DFT results

gaseous MoMeF3, name: trifluoro(methyl)molybdenum by ωB97M-V//ωB97X-D3(BJ) (remark: the singlet is spin-contaminated, so the true gap is probably about twice this) -> S–T gap E_singlet − E_triplet (without ZPVE) 0.39 eV
gaseous MoCl4(NEt2)⁻, triplet, anion of: tetrachloro(diethylamido)molybdenum by B2GP-PLYP-D3(BJ)//ωB97X-D3(BJ) (remark: the singlet is spin-contaminated, so the true gap is probably about twice this) -> S–T gap E_singlet − E_triplet (without ZPVE) 0.38 eV
gaseous PtI3⁺, triplet, rearranged, cation of: platinum triiodide by ωB97M-V//ωB97X-D3(BJ) (remark: the singlet is spin-contaminated, so the true gap is probably about twice this; a ground state's spin is unsure) -> S–T gap E_singlet − E_triplet (without ZPVE) 0.03 eV
gaseous Zn(NEtMe)⁺, triplet, cation of: (ethylmethylamido)zinc by PBE0-D3(BJ)//ωB97X-D3(BJ) (remark: the singlet is spin-contaminated, so the true gap is probably about twice this; the ion is at best metastable) -> S–T gap E_singlet − E_triplet (without ZPVE) 0.11 eV